When a 2D slab of ZnPS$_{3}$ (space group #148) (1 layer) is calculated with rVV10, the ionization energy is 6.2 eV.
We ran PET-OMat-S (machine-learned potential) on a $\mathrm{Cr_{Pd}}^{0}$ center (site 4 of 5) in chromium palladium telluride (CrPd$_{14}$Te) (space group #123) (32-atom cell, from the pure elements) and found that its formation energy is -0.1 eV.
We ran r2SCAN meta-GGA on NbTaTl$_{4}$Rb$_{2}$Se$_{8}$ (space group #111) and found that its formation energy is -0.9 eV per atom.
When the (001) surface of BaRh$_{4}$Sn$_{6}$ intermetallic (space group #121) (9.6 Å film) is calculated with r2SCAN meta-GGA, the density of states within about 0.2 eV of the Fermi level is 0.540 states/eV per atom.
When the (11$\bar{2}$0) surface of CdMgSeTe (space group #160) (8.8 Å film) is calculated with DFT (PBEsol), the calculated smallest direct gap is 1.938 eV.
When the (11$\bar{2}$0) surface of SnPb$_{4}$Se$_{4}$Te (space group #166) (8.7 Å film) is calculated with AM05 (remark: doubtful: it includes the strain energy of another functional's geometry), the surface energy is 0.3 J/m².
We ran DFT-LDA on the (11$\bar{2}$0) surface of ordered Zr$_{0.5}$Ti$_{0.5}$As (space group #164) (3.7 Å film) and found that its work function is 4.9 eV.
We ran r2SCAN+rVV10 on Pb substituting for As in Mn3As (space group P21/m) (1 in 8) and found that its largest spin moment on one atom is 4.211 μB.
We ran HISS+SOC on the (101) surface of titanium tungsten silicide (Ti$_{2}$WSi$_{2}$) (space group #127) (10.6 Å film) and found that its density of states within about 0.2 eV of the Fermi level is 0.318 states/eV per atom.
We ran DFT (PBEsol) on USSe (space group #62) and found that its calculated band gap is 0.0 eV.
We ran HLE16 on Hf2N2Se (space group Immm) (remark: doubtful) and found that its electron effective mass is 0.50 electron masses.
We ran DFT (PBEsol) on a $\mathrm{Va_{V}}^{0}$ center in VOF (vanadium(III) oxyfluoride) (space group #92) (24-atom cell, from the pure elements) and found that its formation energy is 1.5 eV.
We ran r2SCAN+D3(BJ) on SbNbSe$_{4}$ (space group #12) and found that its volume is 26 Å³ per atom.
When a $\mathrm{V_{Ga}}^{0}$ center in LaGa$_{3}$ intermetallic (space group #194) (24-atom cell) is calculated with DFT (PBEsol), the density of states within about 0.4 eV of the Fermi level is 0.417 states/eV per atom.
When a neutral Si vacancy (next to 4 Mo, 2 Si and 4 Ta) in Ta2WMo2Si3 (space group C2/c) (32-atom cell, from the pure elements) is calculated with PET-MAD-S 1.6 (machine-learned potential), the formation energy is 2.5 eV.
When the (010) surface of Hg3STe2 (space group Cmc21) (11.5 Å film) is calculated with r2SCAN+D3(BJ), the calculated band gap is 0.7 eV.
We ran DFT (PBEsol) on Ca$_{2}$LaZn$_{2}$Ga$_{2}$ intermetallic (space group #166) and found that its lowest optical phonon at the zone centre (negative if imaginary) is 67.78 cm⁻¹.
When the (010) surface of Ga$_{6}$P$_{2}$As$_{3}$Sb (space group #8) (12.0 Å film) is calculated with mBEEF, the ionization energy is 5.3 eV.
When the (10-10) surface of YRhIn (space group P-62m) (19.2 Å film) is calculated with vdW-DF3-opt1, the work function is 3.5 eV.
When the (311) surface of fluorite-type nickel disilicide (19.5 Å film) is calculated with r2SCAN meta-GGA, the density of states within about 0.2 eV of the Fermi level is 0.231 states/eV per atom.
We ran r2SCAN meta-GGA on the (001) surface of YAu$_{2}$ intermetallic (space group #139) (8.9 Å film) and found that its mean distance to the nearest neighbour is 2.991 Å, its distance between the film's outermost nuclei is 7.435 Å and its shortest distance between two atoms is 2.988 Å.
We ran DFT (PBEsol) on wurtzite BeSe (space group P63mc) and found that its calculated band gap is 3.1 eV. Experiment gives BeSe (F-43m) a band gap of 4.0 eV.
When a $\mathrm{Br_{Se}}$ center (site 1 of 2) in La$_{8}$As$_{3}$PSe$_{4}$ (space group #166) (1 in 8) is calculated with BEEF-vdW, the density of states within about 0.4 eV of the Fermi level is 0.540 states/eV per atom.
We ran DD-r2SCANH on Si substituting for C (site 2 of 2) in BaCaC2O6 (space group P21/m) (1 in 8) and found that its calculated widest gap near the Fermi level is 8.841 eV and its calculated gap between filled and empty levels is 8.841 eV.